compound  space group  case  functional  remark  result
alpha-quartz SiO2  P3221  Zr on Si's site next to a vacancy of Si, net spin 1 μB at charge -1 and 0 μB at charge -2  DFT-HSE06  the same atoms are lower as another defect; it has rearranged away from the named sites; such values missed their lab check  relaxation energy (charge -1, from the geometry of charge -2) 1.64 eV; Huang Rhys factor (charge -1, from the geometry of charge -2) 44; effective phonon energy (charge -1, along the -1/-2 configuration coordinate) 32 meV; relaxation energy (charge -2, from the geometry of charge -1) 1.76 eV; Huang Rhys factor (charge -2, from the geometry of charge -1) 42; effective phonon energy (charge -2, along the -1/-2 configuration coordinate) 36 meV
diamond cubic Si  Fd-3m  sulfur substitutional paired with an antimony substitutional, net magnetization 0 μB (q = +1), 1 μB (q = 0)  DFT-r2SCAN  it has rearranged away from the named sites; depends on the cell's size; such values missed their lab check  relaxation energy (charge +1, from the geometry of charge 0) 0.03 eV; Huang Rhys factor (charge +1, from the geometry of charge 0) 0.92; effective phonon energy (charge +1, along the +1/0 configuration coordinate) 29 meV; relaxation energy (charge 0, from the geometry of charge +1) 0.02 eV; Huang Rhys factor (charge 0, from the geometry of charge +1) 0.85; effective phonon energy (charge 0, along the +1/0 configuration coordinate) 28 meV
β-Ga₂O₃  -  beryllium on the gallium site, 4-fold O-coordinated Ga site, mean distance 1.84 Å, total magnetic moment 2 μB for q = +1 and 1 μB for q = 0  HISS  the same atoms are lower as another defect; such values missed their lab check  relaxation energy (charge +1, from the geometry of charge 0) 1.45 eV; Huang Rhys factor (charge +1, from the geometry of charge 0) 36; effective phonon energy (charge +1, along the +1/0 configuration coordinate) 35 meV; relaxation energy (charge 0, from the geometry of charge +1) 1.62 eV; Huang Rhys factor (charge 0, from the geometry of charge +1) 37; effective phonon energy (charge 0, along the +1/0 configuration coordinate) 39 meV
wurtzite ZnO  P6₃mc  phosphorus on the oxygen site, net magnetization 1 μB (q = +4), 0 μB (q = +3)  HISS  it has rearranged away from the named sites; one charge is never the lowest (negative U); the same atoms are lower as another defect; an unsure charge correction; such values missed their lab check  relaxation energy (charge +4, from the geometry of charge +3) 1.23 eV; relaxation energy (charge +3, from the geometry of charge +4) 1.27 eV